Simulation summary

trigonal Hf₂TeS₃ in P3̄m1 by rVV10 => energy of mixing from HfS2 and HfTe2 in the P-3m1 structure 19.49 meV/atom
monoclinic Hf₄Te₅S₃ in Cm by TM (remark: doubtful: it includes the strain energy of another functional's geometry) => energy of mixing from HfS2 and HfTe2 in the P-3m1 structure 23.02 meV/atom